formula; space group; system; theory; remark; defect formation enthalpy ΔHf [eV]
ferroelectric LiTaO₃; R3c; neutral O vacancy (V_O), 40-atom simulation cell, with respect to the elemental phases; AM05; doubtful: it includes the strain energy of another functional's geometry; 6.43
Cd₄Mg₂S₃Se₃; P3̄m1; neutral Cd on the Mg site (Cd_Mg), 36-atom simulation cell, with respect to the elemental phases; DFT (PBE); -; 1.79
TaTi₃Si₄; Pmmm; neutral Ti vacancy (V_Ti) (site 1 of 3), 32-atom simulation cell, with respect to the elemental phases; DFT (PBE); doubtful: it includes the strain energy of another functional's geometry; 1.72
HfGeSi2O8; Pmm2; neutral O vacancy (site 4 of 8), 24-atom cell, from the pure elements; revPBE; doubtful: it includes the strain energy of another functional's geometry; 4.07
MgGaAlO₄; Imma; neutral O vacancy (V_O) (next to 1 Al, 2 Ga and 1 Mg), 28-atom simulation cell, with respect to the elemental phases; DFT (PBEsol); -; 5.71
MnP-type PdGe; -; neutral B interstitial defect (Bᵢ), Ge-rich limit, 32-atom supercell; MACE-MPA-0 (machine-learned potential); -; 2.02
ordered In₀.₅Ga₀.₅N; P3m1; neutral Ga vacancy (V_Ga) (site 1 of 3), 36-atom simulation cell, with respect to the elemental phases; MACE-MPA-0 (machine-learned potential); -; 6.08
BiInH₆; P4/mmm; neutral H vacancy (V_H) (next to 2 In), 32-atom simulation cell, with respect to the elemental phases; DFT-LDA; doubtful: it includes the strain energy of another functional's geometry; -0.03